Compound & Symmetry & Case & Functional & Theoretical band gap [eV] \\
\hline
RbAuSe & Cmcm & +2.4% biaxial strain in the (100) plane, other dimensions held & GW (G0W0@PBEsol) & 2.90 \\